First-principles data

compound; system; functional; remark; log10 θeq of the intact molecule at 250 °C, neglecting reactions
amorphous SiO₂ with 4.1 OH per 100 Å² of surface; "tricarbonyl(trimethylenemethane)ruthenium adsorbed on a full inhibitor layer of 1,2,4-triazole (bound by triazole + OH* → C2H2N3* + H2O; 3.4 per nm²), less one molecule per cell,, 1.45 nm² cell, gas at 10 Pa"; transition-state theory on rev-vdW-DF2//r²SCAN+rVV10; "not checked against measurements; one patch of a glass that a learned potential made; the slab has a lower form; with estimated vibrations"; -8.6